DFT results

IrAu3Zn4 in P4/mmm by DFT (r2SCAN) => free-carrier plasma energy without interband screening 6.76 eV, minimum unscreened plasma energy over polarizations 5.68 eV, plasmonic figure of merit −ε′/ε″ at 633 nm 1.1, opaque-surface solar absorptance α_sol 26 %, visible transmittance T_vis at a film thickness of 10 nm 30 %, width of the energy range where the principal components of Re ε differ in sign 0.00 eV
tetragonal SrAg2Sn2 in I4/mmm by DFT (r2SCAN) => CIELAB lightness 83, CIE a* 7, CIE b* 17, metric chroma C*ab 18
tetragonal Cs4Pb3F10 in I4/mmm by DFT (r2SCAN) => hull distance 11 meV per atom, cohesive energy 3.89 eV per atom, mass density 5.59 g/cm3, ΔHf (incl. SOC) -2.652 eV per atom
monoclinic CdPuCl6 in C2/m by hybrid DFT (HSE06) => calculated direct band gap 2.61 eV